Calculated properties

crystal & space group & case & functional & result \\
\hline
Se & C2221 & -1% uniaxial strain along [010] & rev-vdW-DF2 & mean electron mass 0.96 electron masses \\
AuPd2InSn4 & P-3m1 & - & MACE-MPA-0 (machine-learned potential) & energy of formation -0.30 eV per atom \\